Computed values

non-crystalline InGaZnO4 formed by cooling at 270 kelvin per picosecond, O atom (bonded to 2 In, 1 Ga and 1 Zn at 1.92 to 2.24 Å), quenched structure 7, no defects by DFT-r2SCAN (remark: such values missed their lab check; a learned potential made the glass) → C_Q (e²qQ/h) of ¹⁷O 1.88 MHz, asymmetry η_Q of the quadrupole coupling tensor 0.65
SiO2 (amorphous, dried, strained and exposed Si, free OH: 1.4/nm²), O atom (bonded to C and Hf, and to Si of the surface; O-C 1.44 Å, O-Hf 2.14 Å, O-surface Si 1.75 Å) of intact adsorbed Hf(OMe)4, adsorbed at an areal density of 0.69/nm² by r2SCAN ΔSCF on r2SCAN+rVV10 geometries (remark: its lab check passed, but had no case like this; one small patch, and a learned potential made the glass; the surface is metastable, as it has a lower form; at best metastable, as a reacted form is lower) → O 1s XPS binding energy referred to the vacuum level of the surface before adsorption and calibrated to a single measured peak 539.39 eV, O 1s binding energy shift relative to the substrate peak 1.22 eV, initial-state component of the O 1s binding energy shift with respect to the substrate line 1.51 eV, O 1s core-level shift from the substrate line (final-state part only) -0.29 eV
clean Ru(0001), reaction [C6H15O3Si]* + Ru(PhEt)(Et-chd) → [C6H15O3Si]Ru(PhEt)* + Et-chd (Ru(PhEt)(Et-chd) = (1-ethyl-1,4-cyclohexadiene)(ethylbenzene)ruthenium) at a full inhibitor layer of trimethoxy(propyl)silane (bound by Si(nPr)(OMe)3 → SiC6H15O3* + ½ H2; 1.9 per nm²), less one molecule per cell,, 1.57 nm² periodic slab model by optB88-vdW//r2SCAN+rVV10 (remark: not checked against measurements) → overall energy change of reaction from isolated reactants to isolated products 2.10 eV
wurtzite ZnO (P63mc), Cu on Zn's site next to a vacancy of Zn, charge +1, spin 2, about C1 symmetry, nucleus: O with 1 Cu at 1.90 Å and 3 Zn at 2.01 to 2.03 Å, 1.9 Å from the atom with the most spin, mean of 2 alike by DFT-HSE06 (remark: the ground state is unsure; sensitive to the k-mesh) → ¹⁷O HFC principal value A_ii (lowest in magnitude) -3.32 MHz, ¹⁷O principal hyperfine coupling constant (middle by magnitude) -5.10 MHz, ¹⁷O principal hyperfine coupling constant (largest in magnitude) -30.3 MHz, core-polarisation term of the isotropic ¹⁷O HFCC 7.91 MHz
regular Al-O bond near the interface of Al2O3 on Al0.25Ga0.75N(0001), 1.6 Å into the amorphous Al2O3 from interface 1, the Ga face, (0001), of Al0.25Ga0.75N against Al2O3, total charge 0, reaction: Al-O + H2 → Al-H + H-O by DFT-HSE06 (remark: one path at one site in one model; not checked against measurements) → energy change from the isolated neutral site and gaseous H2 to the initial state 1.79 eV, E_TS − E(site⁰) − E(H2, gas) 2.13 eV, E_FS relative to neutral site + H2(g) 2.08 eV
β-phase Si3N4(0001) covered by 6.0 OH and 6.0 NH per nm², acetylacetone (enol) adsorbed, 1.50 nm² periodic slab model by r2SCAN+rVV10 (remark: the slab has a lower form) → Δμ_z of the cell on adsorption, with z along the outward normal and positive meaning positive end outward 0.69 e Å, ZPE correction to the adsorption energy 0.04 eV, entropy change upon adsorption within the harmonic approximation, T = 250 °C, p = 1 bar -172 J/(mol K)
the gas-phase reaction Ir(EtCp)(cod) + H2O → Ir(OH)(cod) + EtCpH, cod: 1,5-cyclooctadiene by transition-state theory on PBE0-D3(BJ) (remark: not checked against measurements; the saddle lies below the separated products; the barrier from the reactants' complex may be much higher) → log10 of the effective first-order rate constant in s⁻¹ for 100 Pa of coreactant at 200 °C -13.6, log10 of the effective first-order rate constant in s⁻¹ for 100 Pa of coreactant at 300 °C -9.5, log10 of the effective first-order rate constant in s⁻¹ for 100 Pa of coreactant at 400 °C -7.1
H interstitial in amorphous In-Ga-Zn-O (In:Ga:Zn = 4:1:1), -1 charge state, OH with O bonded to In (2.11 Å) and Zn×2 (2.12/2.42 Å), d(H···O) = 1.81 Å to the next O by DFT-r2SCAN (remark: a learned potential made the glass; this method's wavenumbers just missed their lab check) → harmonic ν(O-H) 3312 1/cm, O–H bond distance 0.985 angstrom, QTAIM charge of H 0.59 e
product complex for the gas-phase ligand-exchange reaction Ga(C2H5)3 + Si2H6 → GaH(C2H5)2 + CH3CH2SiH2SiH3, calculated as a singlet by ωB97M-V//ωB97X-D3(BJ) (remark: not checked against measurements) → enthalpy minus the summed enthalpies of the isolated reactants, all at 298 K -37.3 kJ mol⁻¹
a free-standing (110) film of 8 cation layers cut from polar orthorhombic (Pca21) HfO2, polar axis c, with 3 × (O added as a peroxide) on each face per 36 Å² cell by r2SCAN+rVV10 (remark: not checked against measurements) → surface stress f along the 5.04 Å cell axis (f > 0 for tension) -3.94 N/m, surface stress component perpendicular to the 5.04 Å axis (positive in tension) -2.44 N/m, shear surface stress along the 5.04 Å cell edge (absolute value) 0.58 N/m
alpha-Al2O3 (R-3c), pair made of the H interstitial and the H interstitial, charge +1, spin 1/2, about C1 symmetry, nucleus: H with 1 O at 1.06 Å and 1 H at 1.14 Å, part of the defect, 1.14 Å from the atom with the most spin by DFT-HSE06 (remark: this charge is never the stable one) → ¹H HFC A_xx (principal value of smallest magnitude) -2.00 MHz, median-magnitude eigenvalue of A(¹H) 2.51 MHz, ¹H A-tensor principal component of greatest magnitude 141 MHz
the reaction CH2NH* → CHNH* + H* on Mo/Si-terminated tetragonal MoSi2(110) by optB88-vdW//rev-vdW-DF2 (remark: the same calculation in rev-vdW-DF2 missed its lab check) → forward barrier E_a,fwd, referenced to the adsorbed reactant 0.64 eV, E_TS − E(gas-phase reactant) -1.44 eV